Simulation summary

Task: estimate the PBE result for Y3SiGeF (space group P-4m2) (2 + 2 superlattice).
Answer: electronic density of states near the Fermi level (within about 0.4 eV) 0.683 states/eV per atom

Q: What does PBE+D3(BJ) give for Pb2SiGeC4 (space group P3m1) (1/1 SL)?
A: The electron band mass is 0.07 m_0.

Task: estimate the PET-MAD-S 1.6 (machine-learned potential) result for HfPdCdZn (space group Pmmm).
Answer: θD from the mean sound velocity 237.1 K

Task: estimate the PBEsol result for Ti6AlInC2 (space group P4/mmm) (1 + 1 superlattice).
Answer: volumetric mass density 5.186 g/cm³, average distance from each atom to its closest neighbor 2.256 angstrom, a-axis lattice constant 5.899 angstrom, unit-cell parameter c 4.169 angstrom, mean separation ⟨d⟩ between aluminum and its 12 closest neighbors 2.934 angstrom and mean separation ⟨d⟩ between indium and its 12 closest neighbors 2.964 angstrom

Q: What does PBEsol give for ZrSnS3Te (space group P1) (1/1 SL)?
A: The V/N is 30.4 Å³ per atom.

Task: estimate the r2SCAN+rVV10 result for Co3Ge2 (space group P-6m2).
Answer: electronic density of states near the Fermi level (within about 0.4 eV) 0.745 states/eV per atom, degree of spin polarisation around EF -43.25 % and highest spin magnetic moment among all atomic sites 1.235 Bohr magnetons

Q: What does PET-OMAD-S (machine-learned potential) give for WHfO4 (space group Cmmm)?
A: The maximum zone-centre phonon frequency ω_max of the modelled cell is 721.3 cm^-1.

Task: estimate the MACE-MPA-0 (machine-learned potential) result for Al2LaYO6 (space group R-3) (2 + 2 superlattice).
Answer: Hill-averaged shear modulus GH 114.8 GPa, Young's modulus (Voigt–Reuss–Hill average) 286.3 GPa, Poisson's ratio (Hill) 0.247, longitudinal wave velocity of the polycrystalline aggregate 7.666 km s⁻¹, speed of sound (shear waves, polycrystal) 4.445 km s⁻¹ and θD from the mean sound velocity 664.5 K

Q: What does r2SCAN give for SnPbCSi (space group Pmm2) (1/1 SL)?
A: The V/N is 22.7 Å³ per atom.

Task: estimate the PBEsol result for Fe4CoNiPt2 (space group Pmmm) (1/1 SL).
Answer: V/N 12.2 Å³ per atom

Q: What does PET-OMat-S (machine-learned potential) give for Ni3Sn2Sb2 (space group Cm)?
A: The V/N is 18.5 Å³ per atom.

Task: estimate the PBE result for RuPtNi2Si4 (space group Pm) (1 + 1 superlattice).
Answer: volumetric mass density 8.125 g/cm³, average distance from each atom to its closest neighbor 2.355 angstrom, a-axis lattice constant 5.525 angstrom, cell length b 3.194 angstrom, unit-cell parameter c 6.090 angstrom and lattice angle β of the conventional cell 90.08 degrees

Task: estimate the PBE+D3 result for GaAl2PAs2 (space group Imm2) (remark: doubtful: it includes the strain energy of another functional's geometry).
Answer: ΔHf -0.47 eV/atom

Q: What does MACE-MPA-0 (machine-learned potential) give for ZnHgHf2O6 (space group R-3) (2 + 2 superlattice)?
A: The bulk modulus B0 is 175 GPa.

Q: What does r2SCAN give for cubic perovskite LaScO3?
A: The ΔHf is -3.66 eV/atom.

Q: What does revTPSS give for MnNiSeTe (space group P3m1) (remark: doubtful)?
A: The net magnetization is 0.77 Bohr magnetons per atom.

Q: What does optB88-vdW give for a two-dimensional (2D) nanosheet of TiSe2 (parallel-stacked bilayer with Se directly above non-interfacial Se)?
A: The electron work function is 5.60 eV.

Task: estimate the LDA result for LiMg (space group P-3m1) (2 + 2 superlattice).
Answer: electronic density of states near the Fermi level (within about 0.4 eV) 0.466 states/eV per atom

Task: estimate the PBE+D3(BJ) result for a two-dimensional (2D) nanosheet of ScSbSe2Te (bilayer, parallel stacking, Te over Sb) (remark: doubtful).
Answer: electron work function 3.84 eV

Q: What does LDA give for ZrWSn2Se8 (space group C2/m)?
A: The V/N is 24.3 Å³ per atom.

Q: What does PBE+D3(BJ) give for HfSeS (space group P-3m1) (2/2 SL)?
A: The V/N is 22.9 Å³ per atom.

Task: estimate the BLYP result for La2MnCoSiGe (space group Pmm2) (1/1 SL).
Answer: calculated band gap 0.00 eV

Task: estimate the r2SCAN+D3(BJ) result for a two-dimensional (2D) nanosheet of Ge2P2Te (bilayer, one layer rotated by 180°, P over deeper-lying P).
Answer: electron work function 5.15 eV

Q: What does PBEsol give for HfTiBC (space group Pmc21) (1/1 SL)?
A: The ΔHf is -0.70 eV/atom.